Formula  Case  Method  Remark  log10 of the defect diffusion coefficient in cm²/s for charge state +2 at 100 °C  log10 of the defect diffusion coefficient in cm²/s for charge state +2 at 200 °C  log10 of the defect diffusion coefficient in cm²/s for charge state +2 at 300 °C  log10 of the defect diffusion coefficient in cm²/s for charge state +2 at 400 °C
O-site vacancy in the amorphous phase of InGaZnO$_{4}$  model 8 (168 atoms/cell)  HSE06 (relaxed in HSE06) + transition-state theory with r²SCAN prefactors  a learned potential made the glass; not checked against measurements; corrected for the glass's own relaxation; a lower path may be missing  -20.0  -16.0  -13.5  -11.7